Calculated properties

α-quartz SiO2 (space group P3_221, No. 154), Cu_i–B_Si pair, charge -1, spin 1/2, about C2 symmetry, nucleus: Cu with 2 O at 2.07 Å and 1 Si at 2.34 Å, part of the defect and with the most spin
functional: DD-PBE0 on HSE06 geometries
remark: transition-metal guests' couplings missed their lab check; this charge is never the stable one; much of the isotropic part may be the PAW potential's error; the orbital term is left out, and may be large
⁶³Cu isotropic hyperfine constant: 3088 MHz